Simulation summary

Al19Co6U2 (C2/m) | r2SCAN | sizes of spin moments (with spin-orbit coupling, U) 2.20 μB
AuCuLa2 (Pmn21) | r2SCAN | volume 26.4 Å³ per atom
KH3FPO4 (P21/c) | HSE06 | calculated least direct gap 7.71 eV | calculated band gap with spin-orbit coupling 7.71 eV
Na3Ti2O10P2F (Fmm2) | r2SCAN | distance to the next valence band 0.31 eV
MnCuCsSe2 (Cmme) | r²SCAN+rVV10 shifted to the HSE06 gap | refractive index at long wavelengths 2.29 | electronic permittivity 5.22 | refractive index at 589 nm 2.43 | birefringence at long wavelengths 0.116 | birefringence at 589 nm 0.183 | Abbe number 10
ScSe (P-6m2) | r2SCAN | plasma frequency 2.31 eV | rms Fermi velocity 3.88 ×10⁵ m/s | resistivity times mean free path 37.2 ×10⁻¹⁶ Ω m² | lowest plasma frequency 2.23 eV | highest plasma frequency 2.47 eV | resistivity times mean free path along best axis 32.9 ×10⁻¹⁶ Ω m²
AuCs3Ge4 (Pmmn) | r2SCAN | shear modulus 9.3 GPa | Young's modulus 23.9 GPa | Poisson ratio 0.28 | density 4.99 g/cm³ | hydrostatic bulk modulus 17.0 GPa | universal anisotropy index 1.7
TaBaTlS4 (Pnma) | r²SCAN+rVV10 | formation energy -1.44 eV per atom